DFT results

Compound & Space group & Case & Method & Remark & Result \\
\hline
Sc$_{3}$Rh$_{2}$In$_{3}$ & P$\bar{6}$2m, #189 & Zn$_{\mathrm{In}}$ center, 1 in 9 & DFT-PBEsol & - & DOS within ~0.4 eV of E$_{F}$ 0.621 states/eV per atom \\
Ti5Hf2C2N5 & P-1 & - & DFT (LDA) & - & DOS within ~0.4 eV of E$_{F}$ 0.325 states/eV per atom \\
ZrTa$_{4}$Nb$_{3}$N$_{8}$ & P3m1, #156 & C$_{\mathrm{N}}$ center (site 7 of 8), 4.17% C & OFR2 & - & DOS within ~0.4 eV of E$_{F}$ 0.271 states/eV per atom \\
Y$_{2}$PtCu$_{4}$Ga$_{3}$ & P$\bar{4}$m2, #115 & Zr$_{\mathrm{Y}}$ center, 1 in 8 & BEEF-vdW & - & DOS within ~0.4 eV of E$_{F}$ 0.548 states/eV per atom \\
ScPd5Si & P4/mmm & neutral Sc interstitial, 28-atom cell & N12 & - & DOS within ~0.4 eV of E$_{F}$ 0.197 states/eV per atom \\
alpha-tin monoxide & P4/nmm, #129 & Tl$_{\mathrm{Sn}}$ center, 12.5% Tl & DFT (r2SCAN) & - & DOS within ~0.4 eV of E$_{F}$ 0.101 states/eV per atom \\
MnFePd$_{2}$Ni$_{4}$ & Pmm2, #25 & Cd$_{\mathrm{Pd}}$ center (next to 2 Fe, 2 Mn, 6 Ni and 2 Pd), 1 in 8 & DFT-PBEsol & - & DOS within ~0.4 eV of E$_{F}$ 0.864 states/eV per atom; spin polarization around the Fermi energy -26.20 %; total spin moment per cell 37.43 Bohr magnetons; highest spin moment of any atom 3.379 Bohr magnetons \\
TaSnSSe$_{3}$ & P3m1, #156 & - & r2SCAN+D3(BJ) & - & DOS within ~0.4 eV of E$_{F}$ 0.315 states/eV per atom \\
Pd$_{7}$BiAs$_{2}$ & Fmmm, #69 & Au$_{\mathrm{Pd}}$ center (4-fold site), 1 in 21 & DFT (r2SCAN) & - & DOS within ~0.4 eV of E$_{F}$ 0.455 states/eV per atom \\
CrRu$_{5}$Si$_{4}$ & P4/mmm, #123 & - & r2SCAN+rVV10 & not the ground state & DOS within ~0.4 eV of E$_{F}$ 0.334 states/eV per atom; spin polarization around the Fermi energy 51.58 %; highest spin moment of any atom 2.671 Bohr magnetons \\
Ba$_{5}$As$_{2}$ & P$\bar{1}$, #2 & Va$_{\mathrm{Ba}}^{0}$ center (3-fold site), 28-atom cell & vdW-DF3-opt2 & - & DOS within ~0.4 eV of E$_{F}$ 0.951 states/eV per atom \\
TaWS$_{4}$ & Pmmn, #59 & substitutional vanadium impurity at the tantalum site, 1 in 4 & HSE06+D3(BJ) & - & DOS within ~0.4 eV of E$_{F}$ 0.285 states/eV per atom \\
Y9ZrIn6 & P-1 & close pair & DFT (r2SCAN) & - & DOS within ~0.4 eV of E$_{F}$ 0.754 states/eV per atom; pair interaction energy E$_{int}$ (negative values indicate attraction) -0.408 eV \\
TiPd$_{2}$ & I4/mmm, #139 & Sn$_{\mathrm{Ti}}$ center, 1 in 9 & hybrid DFT (HSE06) & - & DOS within ~0.4 eV of E$_{F}$ 0.446 states/eV per atom \\
TaCo$_{2}$ & Fd$\bar{3}$m, #227 & - & hybrid DFT (HSE06) & doubtful: the cell isn't fully relaxed & DOS within ~0.4 eV of E$_{F}$ 0.584 states/eV per atom; spin polarization around the Fermi energy -22.52 %; highest spin moment of any atom 2.268 Bohr magnetons \\
Mn$_{4}$Co$_{3}$ & R$\bar{3}$, #148 & - & DFT-PBEsol & doubtful & DOS within ~0.4 eV of E$_{F}$ 0.845 states/eV per atom; spin polarization around the Fermi energy 58.75 %; highest spin moment of any atom 2.727 Bohr magnetons \\